r²SCAN + SOC run on Y4(Te4O10)(SO4)4 (space group P-1) finished: VB spin splitting = 0.00 meV, valence-band spin-splitting coefficient α = 0.00 eV Å, magnitude of the conduction-band spin splitting = 0.00 meV, spin-splitting coefficient αCB = 0.00 eV Å